Calculated properties

## cadmium platinum fluoride (CdPtF6) (No. 148)
DFT (PBEsol) results
theoretical band gap: 2.20 eV

## InAlGa2O6 (Cm)
hybrid DFT (HSE06) results
theoretical band gap: 4.07 eV

## tin silicide (Sn3Si7) (No. 119), -0.5% biaxial strain parallel to (001)
DFT (PBEsol) results
theoretical band gap: 0.00 eV

## trigonal LiNbO3, at 12 gigapascals
hybrid DFT (HSE06) results
theoretical band gap: 5.22 eV
measured: LiNbO3 (trigonal, R3c) at ambient pressure: band gap 4.0 eV

## Ba2Zn2Sb2O (P63/mmc), on the lattice of Sr2Zn2Sb2O
hybrid DFT (HSE06) results
theoretical band gap: 0.97 eV

## Mg2Pb2SSe3 (P3m1)
PBE0 results
theoretical band gap: 2.33 eV

## NiMnCr4Se8 (F-43m)
DFT (r2SCAN) results
remark: doubtful: the run may have ended in a false, metastable or unconverged electronic or spin state
theoretical band gap: 0.00 eV

## gallium aluminum nitride (GaAl4N5) (No. 87), at 8 gigapascals
DFT (LDA) results
theoretical band gap: 3.49 eV

## strontium gold germanide (SrAuGe3) (No. 107)
hybrid DFT (HSE06) results
theoretical band gap: 0.00 eV

## CsRbCaBr4 (I4mm), on the lattice of CsRbCaCl4
r²SCANh results
theoretical band gap: 5.89 eV

## lutetium vanadium nitride (LuVN2) (No. 194)
hybrid DFT (HSE06) results
theoretical band gap: 0.26 eV

## Sr2Ag2AsPO8 (No. 38), under uniaxial strain of -2% in the [010] direction
DD-RSH-CAM results
remark: doubtful: the differences between the cells may be largely numerical noise or rounding
theoretical band gap: 5.46 eV

## beta-cristobalite SiO2 (No. 122)
DD-PBE0 results
theoretical band gap: 10.54 eV
measured: SiO2 (quartz, P3121): band gap 9.0 eV (approximate)

## Au2CrO2 (P-3m1)
HISS results
theoretical band gap: 0.00 eV

## K2TaNbO6 (Imm2)
DFT (PBEsol) results
theoretical band gap: 1.97 eV
measured: KTa0.5Nb0.5O3 (alloy): band gap 3.6 eV

## Al5As2Sb3 (No. 119)
HISS+SOC results
theoretical band gap: 1.70 eV